| Crystal | Symmetry | Case | Theory | Remark | Total spin magnetic moment of the cell [μB] | Largest on-site spin moment [μB] |
|---|---|---|---|---|---|---|
| NbCoSn | I-4m2 | Pt substituting for Co, under -1.5% of biaxial strain in the (001) plane, 1 in 8 | PBE | doubtful | 0.313 | 0.045 |